PET-MAD-S 1.6 (machine-learned potential) run on hexagonal MgZnO₂ (space group #187), +0.8% uniaxial strain along [1-100] finished: elastic strain energy = 0.162 meV per atom, uniaxial normal stress (compression negative) = 0.710 GPa
r2SCAN+SOC run on hexagonal Ca₂SrCl₆ (space group #189) finished: atomic volume = 23.8 Å^3/atom
PBEsol run on orthorhombic Mg₂CdPd₃Zn₂ (space group #71) finished: density of states within about 0.4 eV of the Fermi energy = 0.254 states/eV per atom, shear modulus (VRH average) = 46.72 GPa, Young's modulus (Voigt–Reuss–Hill average) = 123.2 GPa, maximum zone-centre phonon frequency ω_max of the modelled cell = 272.4 cm-1, energy of mixing ΔE_mix (reference states: Mg₃Pd₃Zn₂ and Cd₃Pd₃Zn₂, both in space group Immm) = -22.75 meV per atom, Voigt-Reuss-Hill Poisson ratio ν_VRH = 0.319
HSE06 run on Ti3RuZn2 (space group P4/mmm) finished: calculated band gap = 0.00 eV
r2SCAN run on thortveitite (Sc₂Si₂O₇), +0.5% uniaxial strain along [001] finished: elastic strain energy = 0.164 meV per atom, uniaxial normal stress (compression negative) = 0.900 GPa
PBEsol run on tetragonal AgLa₂ (space group #123) finished: enthalpy of formation = -0.14 eV per atom
MVS run on rhombohedral SrGaB₂O₆ (space group #148), +1% biaxial strain in the (0001) plane, other dimensions held finished: density of states within about 0.2 eV of the Fermi energy = 0.749 states/eV per atom
optB88-vdW run on Rb2AgRhH6 (space group P-3m1) finished: electron band mass = 0.80 m_0
r2SCAN run on tetragonal Al₂AsSb (space group #122), +1.2% biaxial strain in the (001) plane finished: lattice parameter a = 6.004 angstrom, unit cell dimension c = 11.68 angstrom, density ρ = 3.953 g/cc, mean nearest-neighbor separation = 2.534 angstrom, minimum distance from Sb to its nearest neighbors = 2.672 angstrom, maximum first-shell bond length around antimony = 2.672 angstrom
SevenNet-0 (machine-learned potential) run on tetragonal Mn₃FeAl₄ (space group #123) finished: atomic volume = 12.4 Å^3/atom
MS1 run on trigonal Ti₃VC₂Si₂ (space group #156) finished: density of states within about 0.2 eV of the Fermi energy = 0.543 states/eV per atom
HSE06 run on LT-TiPtGe (remark: doubtful: it includes the strain energy of another functional's geometry) finished: enthalpy of formation = -1.04 eV per atom
HSE06+D3(BJ) run on orpiment (As₂S₃) finished: calculated band gap = 2.80 eV; vs measured: band gap = 2.6 eV (orpiment, approximate)
r2SCAN run on CdCu2GeTeSe3 (space group Cm) finished: average Cd-site bond length (4 nearest neighbors) = 2.709 angstrom
HSE06 run on rhombohedral ScPdCu₃Ni (space group #160) finished: enthalpy of formation = -0.37 eV per atom
LDA run on tetragonal MgLuNO (space group #123) finished: calculated lowest direct band-gap energy E_dir = 0.605 eV